[HSE06 hybrid DFT] B5PAsSb3 (R3m, #160), (10-10) plane strained biaxially by -1.5% (remark: without LO-TO splitting): highest phonon wavenumber at q = 0 (without LO–TO splitting) = 799 cm^-1
[PET-MAD-S 1.6 (machine-learned potential)] CsLiTeCl6 (P312, #149): bulk modulus B0 = 15 GPa
[DFT (PBEsol)] ordered Ga0.5Al0.5N (Cm, #8), uniaxial ε_[100] = +2.25%, ε⊥ = 0: calculated band-gap energy = 2.70 eV
[DFT (PBEsol)] KAuS2 (P4/mbm, #127): electron effective mass m* = 0.65 m0
[N12] Mg2HfO4 (C2/m): calculated direct gap Eg,dir = 4.053 eV
[PET-MAD-S 1.6 (machine-learned potential)] YScCS (P63mc, #186): V/N = 17.4 Å³/atom
[RPA@r²SCAN] CaZrH6 (Fm-3m): E_f = -0.03 eV per atom
[HSE12s] NbMoGe2 (P3m1, #156): D(E) averaged from about 0.2 eV below to about 0.2 eV above EF = 0.430 states/eV per atom
[PET-OMAD-S (machine-learned potential)] ordered Mg2Si0.5Sn0.5 (P4/mmm, #123): V/N = 23.2 Å³/atom
[vdW-DF-cx] Mg2ZnO3 (Immm, #71): E_f = -2.02 eV per atom
[r²SCAN+D3(BJ)] Ba3Sr3Se2Te4 (C2): hole effective mass (harmonic mean over directions) = 0.441 m0
[HSE03] Ti2MoWGe4Si4 (C222, #21): V/N = 14.5 Å³/atom
[PET-MAD-S 1.6 (machine-learned potential)] Nb3MoRu2 (Cmmm, #65), (001) plane strained biaxially by +0.75%: lowest optical phonon frequency at Γ (imaginary shown as negative) = 111.2 cm^-1
[PET-OMat-S (machine-learned potential)] Mg3SnTe4 (P4/mmm, #123): E_f = -0.66 eV per atom
[r2SCAN meta-GGA] La5YAu4Ga2 (I4mm, #107): lowest optical phonon frequency at Γ (imaginary shown as negative) = 23.49 cm^-1
[PET-OMat-S (machine-learned potential)] HfScIn (P4/nmm): C44 = 14.49 GPa, isotropic Poisson ratio (VRH) = 0.361, longitudinal wave speed cL in a polycrystal = 3.643 km s⁻¹, speed of sound (shear waves, polycrystal) = 1.701 km s⁻¹, elastic Debye temperature θD = 198.4 K
[vdW-DF-cx] KSrMgIn (F-43m, #216): D(E) averaged from about 0.2 eV below to about 0.2 eV above EF = 0.918 states/eV per atom, mean Fermi speed = 4.537 10⁵ m/s
[vdW-DF3-opt1] NbVO5 (Pmn21, #31), +2.4% biaxial strain in (001), no Poisson relaxation: calculated direct gap Eg,dir = 1.942 eV
[r²SCANh+SOC] La2Zr2O5Se2 (I4/mmm), at 6 GPa: calculated band-gap energy = 2.54 eV
[HSE06 hybrid DFT] ordered Ti0.5Hf0.5O2 (I41/a, #88): calculated direct gap Eg,dir = 5.185 eV
[r2SCAN meta-GGA] Cs2OsO2Br4 (C2/m, #12): density = 4.505 g/cc, mean NN distance = 2.440 Å, length of lattice vector a = 12.71 Å, unit-cell parameter b = 7.628 Å, lattice parameter c = 7.624 Å, lattice angle β of the conventional cell = 126.3 °
[r2SCAN meta-GGA] Ba2CaZnC4O12 (Pm, #6): V/N = 12.6 Å³/atom
[r2SCAN meta-GGA] La4Cu2AuGe (Pmm2): E_f = -0.52 eV per atom
[r2SCAN meta-GGA] RhP (Pnma, #62): density = 7.981 g/cc, mean NN distance = 2.325 Å, length of lattice vector a = 5.499 Å, unit-cell parameter b = 3.463 Å, lattice parameter c = 5.850 Å, ⟨dNN⟩ (Rh site, 10-fold coordination) = 2.610 Å